{"compound": "Zn3S2Te", "space_group": "Imm2, no. 44", "system": "S_Te[0] center, supercell of 30 atoms", "method": "HSE06", "average nearest-neighbor outward relaxation at the defect site [Å]": -0.214, "maximum change in position of a host atom [Å]": 0.222}
{"compound": "PbIn2CaBr6", "space_group": "R3, no. 146", "system": "Br_In[0] center (site 2 of 2), supercell of 30 atoms", "method": "r2SCAN", "average nearest-neighbor outward relaxation at the defect site [Å]": -0.043, "maximum change in position of a host atom [Å]": 0.673}
{"compound": "Zr2Cu2Si2AsP", "space_group": "P4mm", "system": "neutral As vacancy, 32-atom cell", "method": "r2SCAN", "average nearest-neighbor outward relaxation at the defect site [Å]": -0.044, "maximum change in position of a host atom [Å]": 0.119}
{"compound": "SnFe2Ba3O9", "space_group": "P4/mmm, no. 123", "system": "V_Ba[0] center (site 1 of 2), supercell of 30 atoms", "method": "r2SCAN", "average nearest-neighbor outward relaxation at the defect site [Å]": 0.055, "maximum change in position of a host atom [Å]": 0.147}
{"compound": "TaW5Mo2", "space_group": "I4/mmm", "system": "neutral W vacancy (next to 8 W), 32-atom cell", "method": "r2SCAN", "average nearest-neighbor outward relaxation at the defect site [Å]": -0.024, "maximum change in position of a host atom [Å]": 0.025}
{"compound": "GeSiO4", "space_group": "P-42_1m, no. 113", "system": "V_O[0] center (next to 1 Ge and 2 Si), supercell of 24 atoms", "method": "r2SCAN", "average nearest-neighbor outward relaxation at the defect site [Å]": -0.043, "maximum change in position of a host atom [Å]": 0.437}
{"compound": "MoTiZr3C5", "space_group": "Cm, no. 8", "system": "V_C[0] center (site 5 of 5), supercell of 30 atoms", "method": "r2SCAN", "average nearest-neighbor outward relaxation at the defect site [Å]": 0.180, "maximum change in position of a host atom [Å]": 0.283}
{"compound": "SnHf2GeO8", "space_group": "P2/m, no. 10", "system": "Ge_Hf[0] center, supercell of 24 atoms", "method": "r2SCAN", "average nearest-neighbor outward relaxation at the defect site [Å]": -0.127, "maximum change in position of a host atom [Å]": 0.149}
{"compound": "AgNiPtO4", "space_group": "Imma", "system": "neutral Ag vacancy, 28-atom cell", "method": "r2SCAN", "average nearest-neighbor outward relaxation at the defect site [Å]": -0.007, "maximum change in position of a host atom [Å]": 0.045}
{"compound": "GaZn3Pt4Ca2", "space_group": "P-4m2, no. 115", "system": "V_Pt[0] center (site 1 of 3), supercell of 30 atoms", "method": "r2SCAN", "average nearest-neighbor outward relaxation at the defect site [Å]": -0.202, "maximum change in position of a host atom [Å]": 0.209}
{"compound": "Zn4CdMgS6", "space_group": "P3m1, no. 156", "system": "V_Zn[0] center (site 2 of 4), supercell of 36 atoms", "method": "r2SCAN", "average nearest-neighbor outward relaxation at the defect site [Å]": 0.058, "maximum change in position of a host atom [Å]": 0.267}
{"compound": "In5Ag3", "space_group": "Pmm2, no. 25", "system": "V_In[0] center (site 3 of 5), supercell of 32 atoms", "method": "PBEsol", "average nearest-neighbor outward relaxation at the defect site [Å]": -0.214, "maximum change in position of a host atom [Å]": 0.578}